H-containing S_C complex near the SiO<sub>2</sub>/4H-SiC(11-20) interface, d = 2.2 Å into 4H-SiC from interface 1; DFT-HSE06 (remark: one site in one model; this method missed its lab check); Fermi-contact term A<sub>iso</sub> for Si-29, atom of highest spin density, q = 0 -36.7 MHz
N vacancy complexed with added fluorine near the interface of a Si<sub>2</sub>N<sub>2</sub>O film with its Si(001) substrate, depth in Si = 0.2 Å, relative to interface 1; DFT-HSE06 (remark: one site in one model; this method missed its lab check); Fermi-contact term A<sub>iso</sub> for Si-29, atom of highest spin density, q = +1 -120.5 MHz
regular Si-Si bond with added OH near the interface of Si4O5N2 on Si(001), depth in Si = 1.0 Å, relative to interface 1; DFT-HSE06 (remark: one site in one model; its rebonding leaves an atom further out short of a bond; the defect moves or rebonds away from this site; this method missed its lab check); Fermi-contact term A<sub>iso</sub> for Si-29, atom of highest spin density, q = 0 -100.5 MHz
Si vacancy close to the Si(001)/SiO<sub>2</sub> interface in model no. 3, site with 4 bonded Si neighbours, 4.9 Å into Si from interface 1; DFT-HSE06 (remark: one site in one model; this method missed its lab check); Fermi-contact term A<sub>iso</sub> for Si-29, atom of highest spin density, q = -1 -314.8 MHz
O vacancy near the interface of amorphous SiO<sub>2</sub> on monolayer MoS<sub>2</sub>, within a-SiO<sub>2</sub>, 5.1 Å beyond interface 1, first shell of 2 Si; HSE06+D3(BJ) (remark: one site in one model; this method missed its lab check); Fermi-contact term A<sub>iso</sub> for Si-29, atom of highest spin density, q = +1 -992.0 MHz
near-interface V_Si in the HfO<sub>2</sub>/SiO<sub>2</sub>/Si(001) gate stack, Si region, 4.4 Å from its upper (001) boundary with SiO<sub>2</sub> (interface no. 1), 4 Si in the site's first coordination shell; DFT-HSE06 (remark: one site in one model; this method missed its lab check); Fermi-contact term A<sub>iso</sub> for Si-29, atom of highest spin density, q = +1 -268.4 MHz
H_i near the SiO<sub>2</sub>/Si<sub>0.75</sub>Ge<sub>0.25</sub>(110) interface, Si<sub>0.75</sub>Ge<sub>0.25</sub> strained to Si, 9.5 Å into Si<sub>0.75</sub>Ge<sub>0.25</sub> from interface 2, Si coordination 2 (charge +1) and 1 (charge -1); DFT-HSE06 (remark: one site in one model; this method missed its lab check); Fermi-contact term A<sub>iso</sub> for Si-29, atom of highest spin density, q = 0 -127.2 MHz
O vacancy close to the Si(001)/Al<sub>2</sub>O<sub>3</sub> interface, 1.0 Å into amorphous Al<sub>2</sub>O<sub>3</sub> from interface 2, the lower Si(001) face against Al<sub>2</sub>O<sub>3</sub>, site bonded to 2 Al + 1 Si; DFT-HSE06 (remark: one site in one model; this method missed its lab check); Fermi-contact term A<sub>iso</sub> for Si-29, atom of highest spin density, q = +1 -262.3 MHz
vacancy on a Si site near the interface of pseudomorphic Ge on (001) Si, site with 4 bonded Si neighbours, 7.5 Å into Si from interface 1; DFT-HSE06 (remark: one site in one model; this method missed its lab check); Fermi-contact term A<sub>iso</sub> for Si-29, atom of highest spin density, q = -1 -368.3 MHz